Computed values

Calculations on hexagonal Li2InPb (space group P63/mmc, No. 194) with PET-OMat-S (machine-learned potential) yield a formation energy of -0.14 eV per atom.
Calculations on monoclinic TeMo3O12 (space group Pm, No. 6) with DFT (r2SCAN) (remark: doubtful: it includes the strain energy of another functional's geometry) yield a formation energy of -1.71 eV per atom.
With DFT (r2SCAN), we obtain for monoclinic B2NP (space group C2/m, No. 12) (remark: doubtful: it includes the strain energy of another functional's geometry) a formation energy of -0.33 eV per atom.
With r²SCAN+rVV10, we obtain for tetragonal NaLuBiI (space group P4/mmm, No. 123) (remark: doubtful: it includes the strain energy of another functional's geometry) a formation energy of -1.12 eV per atom.
With DFT (LDA), we obtain for orthorhombic CoPd2Si6 (space group Immm, No. 71) (remark: doubtful: it includes the strain energy of another functional's geometry) a formation energy of -0.41 eV per atom.
With DFT-PBEsol, we obtain for Ba2SrTi3O9 (space group Pmm2) (remark: doubtful: it includes the strain energy of another functional's geometry) a formation energy of -3.23 eV per atom.
With DFT (LDA), we obtain for rhombohedral ZrSn3S8 (space group R-3m, No. 166) a formation energy of -0.74 eV per atom.
With MACE-MPA-0 (machine-learned potential), we obtain for cubic RuRh (space group Pm-3m, No. 221) a formation energy of 0.51 eV per atom.
With DFT-PBEsol, we obtain for monoclinic ordered Hf0.5Zr0.5O2 (space group P2/c, No. 13) a formation energy of -3.58 eV per atom.
With DFT (LDA), we obtain for InGaAsSb (space group Pmm2) (remark: doubtful: it includes the strain energy of another functional's geometry) a formation energy of -0.15 eV per atom.
Calculations on monoclinic In4AlSbPAs5 (space group Cm, No. 8) with DFT-PBEsol yield a formation energy of -0.10 eV per atom.
Calculations on Sr2GaVO6 (space group P4/mmm) with DFT (r2SCAN) (remark: doubtful: it includes the strain energy of another functional's geometry) yield a formation energy of -2.79 eV per atom.